Simulation summary

[PBEsol ΔSCF on r2SCAN+rVV10 geometries] hydroxyl-terminated α-Al2O3(0001) at a bridging OH coverage of 15.3 nm⁻², C atom (in C5HF6O2, which has no bond to the surface; bonded to H and 2 C) of reacted hexafluoroacetylacetone (enol) (split into C5HF6O2 (with no bond to the surface) and H (on O)), at a coverage of 0.73/nm² (remark: not checked against measurements; other products may be lower): core-level C 1s binding-energy shift (relative to C bonded to H and 2 C in gaseous Hhfac) = -2.81 eV
[HSE06 + transition-state theory with a kT/h prefactor] O vacancy in the vicinity of the a-In2O3/a-HfO2 interface, 2.6 Å into the amorphous In2O3 from interface 2, total charge +1, reaction: H in the O vacancy → the vacancy + H on a nearby anion (remark: one path at one site in one model; may include a change elsewhere in the stack; not checked against measurements): log10 of the zero-point-corrected forward rate per second (at 125 °C) = -2.9, log10 of the zero-point-corrected forward rate per second (at 400 °C) = 3.8
[CCSD(T)//PBE0-D3(BJ)] gas-phase reaction Se(iBu)2 → SeH(iBu) + Me2C=CH2 (remark: not checked against measurements): activation enthalpy at 298 K (one step) = 277.6 kJ/mol
[r2SCAN] Cu(Mn) Σ11 (113)/[1-10] symmetric tilt grain boundary, fcc Cu host with Mn at the boundary, most stable solute configuration, Γ = 1/0.85 atoms/nm²: shortest Mn-Cu distance from the solute = 2.56 Å, Bader charge of the Mn solute = 0.72 e, Hirshfeld magnetic moment of the Mn solute = 3.97 μB, Voronoi volume of the Mn solute = 12.6 Å³